DFT results

Formula; Symmetry; Case; Functional; Work function Φ [eV]
Os3Ge7; Im-3m; (110) surface; DFT-r2SCAN; 4.59
Nb3P(210) slab; No. 223; -; DFT-r2SCAN; 4.16
LiSrIn4; Cmcm; (100) surface; DFT-r2SCAN; 3.62
SrZr3N4; R-3m; (0001) surface; DFT-r2SCAN; 3.15